First-principles data

According to r2SCAN, Sr2ScPt4Al3 (P-4m2) has an elastic constant (C11) of 133 GPa, an elastic constant (C12) of 64.0 GPa, an elastic constant (C13) of 86.3 GPa, an elastic constant (C33) of 140 GPa, an elastic constant (C44) of 34.1 GPa and an elastic constant (C66) of 15.0 GPa.
At the r2SCAN level, intermetallic WAl6 (Cmcm) shows an elastic constant (C11) of 220 GPa, an elastic constant (C12) of 47.8 GPa, an elastic constant (C13) of 70.3 GPa, an elastic constant (C22) of 217 GPa, an elastic constant (C23) of 57.2 GPa and an elastic constant (C33) of 165 GPa.
According to r2SCAN, intermetallic Ti2IrPdGa2 (P-6m2) has an elastic constant (C11) of 311 GPa, an elastic constant (C12) of 161 GPa, an elastic constant (C13) of 105 GPa, an elastic constant (C33) of 164 GPa and an elastic constant (C44) of 27.5 GPa.
At the r2SCAN level, Ta8CN7 (Fm-3m) shows an elastic constant (C11) of 706 GPa, an elastic constant (C12) of 162 GPa and an elastic constant (C44) of 80.4 GPa.